GGA-PBEsol run on Zr4Ag (1 1 0) surface in I4/m, tetragonal, 5.0 Å slab finished: density of states within about 0.2 eV of the Fermi energy = 1.542 states/eV per atom
HSE run on pyrochlore KNbO3, substitutional Hf on the Nb site, 1-in-8 replacement finished: calculated widest band gap in the vicinity of the Fermi level = 4.344 eV, calculated ε(lowest unoccupied) − ε(highest occupied) = 0.000 eV, total magnetization of the cell = 1 Bohr magnetons, maximum site-projected spin moment = 0.078 Bohr magnetons
r²SCAN+D3(BJ) run on Cs2MoOCl5 (1 0 0) surface in I4mm, tetragonal, 7.2 Å slab finished: maximum site-projected spin moment = 0.466 Bohr magnetons
r²SCAN-L run on chalcopyrite CuAlSe2, substitutional Bi on the Al site, 1-in-8 replacement finished: calculated widest band gap in the vicinity of the Fermi level = 1.262 eV, calculated ε(lowest unoccupied) − ε(highest occupied) = 1.262 eV; vs lab value: undoped CuAlSe2 (I-42d): band gap = 2.72 eV (298 K, direct)
r²SCAN run on Cs3K2RbS6 in Imm2 finished: calculated density = 2.652 g/cm³, mean NN distance = 2.728 Å, unit-cell parameter a = 7.245 Å, b = 14.98 Å, c = 8.708 Å, average nearest-neighbor distance around Rb (CN = 6) = 3.442 Å
TASK run on pyrite-type SiN2 (0 0 1) surface, 8.9 Å slab finished: absorptance of the freestanding film at 589 nm = 0.000 %, absorptance of the freestanding film at 193 nm = 2.777 %
SevenNet-0 (machine-learned potential) run on WCo (10-10) surface in P63/mmc, hexagonal, 12.4 Å slab finished: surface energy γ = 3.19 J m-2
r²SCAN+D3(BJ)-ATM run on AlNbCN in P3m1, trigonal, substitutional Cl on the C site, 1-in-9 replacement finished: substitution energy = -0.54 eV
LDA run on TiAgIn (11-20) surface in P63/mmc, hexagonal, 4.6 Å slab finished: work function φ = 4.64 eV
r²SCAN run on CaZnAsH (11-20) surface in R-3m, rhombohedral, 4.1 Å slab finished: VBM depth below vacuum = 4.68 eV
r²SCAN run on ZnIn2VO6 in P1, triclinic, substitutional Se on the O site (site 3 of 6), 1-in-18 replacement finished: total magnetization of the cell = 3 Bohr magnetons, maximum site-projected spin moment = 0.821 Bohr magnetons
GGA-PBEsol run on FeIr2Pt in I-4m2, tetragonal finished: single-crystal elastic constant C12 = 232.5 GPa, single-crystal elastic constant C13 = 209.0 GPa, single-crystal elastic constant C33 = 471.6 GPa, single-crystal elastic constant C44 = 186.0 GPa, maximum site-projected spin moment = 2.787 Bohr magnetons, Voigt-Reuss-Hill Poisson ratio ν_VRH = 0.279
r²SCAN+rVV10 run on Ta4Mn5Al in P4/mmm, neutral Ta vacancy (8-fold site), 40-atom cell, from the pure elements (remark: doubtful: it includes the strain energy of another functional's geometry) finished: defect formation enthalpy ΔHf = 4.69 eV
BEEF-vdW run on Ta2Ru in P4/mmm, (110) surface, 9.0 Å film finished: surface energy γ = 2.56 J m-2
PET-OMAD-S (machine-learned potential) run on KAs in P212121, orthorhombic finished: formation enthalpy = -0.44 eV per atom; vs lab value: formation enthalpy = -102.9 kJ/mol, or -0.5332 eV/atom (298 K)
r²SCAN run on ZrAuIn in P63mc, hexagonal finished: unit-cell parameter a = 4.592 Å, c = 6.925 Å